beta-Co
functional: GGA-PBE
remark: doubtful
bulk modulus B: 254 GPa
observed: bulk modulus 187 GPa (fcc)

ordered In₀.₅Ga₀.₅Se in R3m, #160
functional: DFT-LDA
bulk modulus B: 30 GPa

half-Heusler CuCdSb
functional: PET-OMat-S (machine-learned potential)
bulk modulus B: 70 GPa

AlCoFeMn in F-43m, #216
functional: MACE-MPA-0 (machine-learned potential)
bulk modulus B: 179 GPa

ordered Mg₀.₅Zn₀.₅Se in P3m1, #156
functional: PET-OMat-S (machine-learned potential)
bulk modulus B: 49 GPa

In₃P₂As in P3m1, #156
functional: SevenNet-l3i5 (machine-learned potential)
bulk modulus B: 55 GPa

Sn4SSeTe2 in Pm
functional: PET-OMAD-S (machine-learned potential)
bulk modulus B: 32 GPa

alpha-Ti in P63/mmc
functional: PET-MAD-S 1.6 (machine-learned potential)
bulk modulus B: 98 GPa
observed: bulk modulus 108 GPa (hcp)

Ta₂PbLi₂O₇ in I4/mmm, #139
functional: MACE-MPA-0 (machine-learned potential)
bulk modulus B: 114 GPa

ordered Sc₀.₇₅In₀.₂₅N in Cmmm, #65
functional: MACE-MPA-0+D3(BJ) (machine-learned potential)
bulk modulus B: 208 GPa

Mg3PAs in Pmm2
functional: GGA-PBEsol
bulk modulus B: 51 GPa

AlGa₂BSb₄ in Pm, #6
functional: MACE-MPA-0 (machine-learned potential)
bulk modulus B: 58 GPa